Within ωB97M-V/SMD//B3LYP-D4, the second intermediate in the aqueous cleavage of the Y-O bond of Y(OH)2(H2O)-OY(OH)2(H2O) (a cluster model of Y2O3) by H3PO4 (3 further explicit waters, etchant at 1 mol/L, a path on which the metal first binds the new group; at this point: with the bond whole and a new group other than water on the metal) is found to have a Wiberg index of the scissile Y–O bond to the leaving group of 0.46, an IAO net charge q(Y) of the central atom of 1.39 e and a leaving O atom charge (IAO) of -0.82 e.